{"compound": "orthorhombic rubidium sodium aluminum arsenide Rb2NaAlAs2", "space_group": "No. 72", "system": "at 300 K", "method": "r2SCAN+rVV10", "phonon thermal conductivity in the a direction inside one 100 nm grain [W/mK]": 1.5, "lattice thermal conductivity along the b axis within a single 100 nm grain [W/mK]": 0.77, "intragrain lattice thermal conductivity along c for a grain size of 100 nm [W/mK]": 2.3}
{"compound": "monoclinic BaSe2O5 (barium diselenite)", "space_group": "No. 14", "method": "r2SCAN", "Ba RMS displacement per axis at 298 K [Å]": 0.105, "Se RMS displacement per axis at 298 K [Å]": 0.102, "O RMS displacement per axis at 298 K [Å]": 0.131}